First-principles data

At the ωB97M-V//ωB97X-D3(BJ) level, gaseous Nb(tBu)Cl4 (name: (tert-butyl)tetrachloroniobium) shows a Nb 4d character of the added electron's orbital in the geometry-optimised anion of 73 %, a Cl 3p character of the added electron's orbital in the geometry-optimised anion of 20 %, a weight of the relaxed anion's excess-electron orbital outside the span of the occupied free-atom shells of 6 % and a r_rms (added-electron orbital, anion at its optimized geometry) of 1.6 Å.